Calculated properties

Formula  Space group  System  measured  Method  Remark  Result
Ba2Y2O5  P21/c  -  -  SevenNet-l3i5 (machine-learned potential)  without LO-TO splitting  highest Γ-point phonon frequency 743 cm-1
HfCoGe2  P4/nmm  -  -  SevenNet-0 (machine-learned potential)  without LO-TO splitting  highest Γ-point phonon frequency 233 cm-1
Li2TeCl6  P-31c  -  -  HSE06+D3(BJ)  -  electron effective mass m* 1.41 m0
HfTaNbN₃  No. 156  -  -  WC  -  electronic density of states near the Fermi level (within about 0.2 eV) 0.392 states/eV per atom
Ag₂InSbSe₄  No. 67  -  -  DFT-LDA  doubtful: it includes the strain energy of another functional's geometry  ΔHf -0.24 eV/atom
PdCo4Ag  F-43m  -  -  EAM (force field)  -  vL (polycrystal) 5.133 km/s; speed of sound (shear waves, polycrystal) 2.540 km/s; θD^el 360.9 K
Nb₃Ta₂Mo₂  No. 166  -  -  GGA-PBEsol  -  volume per atom 16.8 A^3/atom
Pd₂CuSn  No. 123  -  -  HSE06 hybrid DFT  -  elastic stiffness c13 130.6 GPa; elastic stiffness c33 195.2 GPa; elastic stiffness c44 62.20 GPa; VRH Poisson's ratio 0.351; vL (polycrystal) 4.476 km/s; speed of sound (shear waves, polycrystal) 2.147 km/s
RuO4  C2/c  at 1.5 GPa  -  HSE06+D3  -  calculated E_gap 3.74 eV
1T-tin(IV) selenide  No. 164  -  formation enthalpy = -125 kJ/mol (298 K)  SG4  doubtful: it includes the strain energy of another functional's geometry  ΔHf -0.38 eV/atom
LiAuSe  No. 63  -  -  PET-MAD-S 1.6 (machine-learned potential)  -  ΔHf -0.71 eV/atom
RhAu₅  No. 12  -  -  HSE06 hybrid DFT  -  electronic density of states near the Fermi level (within about 0.2 eV) 0.406 states/eV per atom
SrPb2SnTe3S  Pm  on the lattice of CaPb2SnTe3S  -  r2SCAN meta-GGA  -  average nearest-neighbor distance 3.020 Å; mean distance between the strontium site and the 6 closest atoms 3.204 Å
SnGeSSe₃  No. 11  -  -  MACE-MPA-0+D3(BJ) (machine-learned potential)  -  ΔHf -0.34 eV/atom
C₁₄H₁₂O₈S₄  No. 2  +0.5% uniaxial strain along [001]  -  HSE06+D3(BJ)  -  electron effective mass m* 2.97 m0
Ni₃Pd₃AgBi  No. 38  no spin  -  GGA-PBEsol  -  unit cell dimension a 3.924 Å; b-axis lattice constant 7.853 Å; c lattice constant 7.450 Å; density 11.75 g/cm^3; average nearest-neighbor distance 2.645 Å